Computed values

Hf-Ti-Ni compound HfTiNi4 (space group #216), Cu substituting for Ni, site fraction 1/16; optB88-vdW; electronic density of states near the Fermi level (within about 0.4 eV): 1.112 states/eV per atom
Ba3RuFe2O9 (barium ruthenium iron oxide) (space group #164); r2SCAN-L; electronic density of states near the Fermi level (within about 0.4 eV): 0.362 states/eV per atom; spin polarisation in the vicinity of the Fermi level: 25.56 %; maximum site-projected spin moment: 3.300 Bohr magnetons
Pt2CuZn (space group P4/mmm), neutral Zn-on-Pt antisite, 32-atom cell; r2SCAN meta-GGA; electronic density of states near the Fermi level (within about 0.4 eV): 0.403 states/eV per atom
La-Au-Pt compound LaAuPt2 (space group #63); r2SCAN meta-GGA; electronic density of states near the Fermi level (within about 0.4 eV): 0.504 states/eV per atom
In3BiTe2 (space group I4/mmm), Sn substituting for In (next to 4 Bi and 2 Te), 1 in 15; TM; electronic density of states near the Fermi level (within about 0.4 eV): 0.376 states/eV per atom
GeSi5C6 (space group Cm), Al substituting for Si (site 4 of 5), 6.67% Al; r2SCAN+D3(BJ)-ATM; electronic density of states near the Fermi level (within about 0.4 eV): 0.061 states/eV per atom
LaSc2NO2 (space group #164), neutral C interstitial defect, cell size N_atoms = 54; r2SCAN+SOC; electronic density of states near the Fermi level (within about 0.4 eV): 0.214 states/eV per atom
Y2Pd6P3 (space group P31m), S substituting for P, 1 in 9; r2SCAN meta-GGA; electronic density of states near the Fermi level (within about 0.4 eV): 0.424 states/eV per atom